We ran PBEsol ΔSCF on r2SCAN geometries on a vacancy–W defect pair (VZn–WIn) in IGZO in P2/m (Ga and Zn ordered in rows, charge +1, on the In site with 6 O at 2.17 to 2.23 Å, atom: O with 2 Ga at 1.83 to 1.84 Å and 1 Zn at 2.15 Å, 2.1 Å from the defect) (remark: such values missed their lab check) and found that its core-level O 1s binding-energy shift (relative to the same site in the perfect crystal) is -0.65 eV and its core-level O 1s binding-energy shift (relative to the mean over O's sites in the perfect crystal) is -0.39 eV.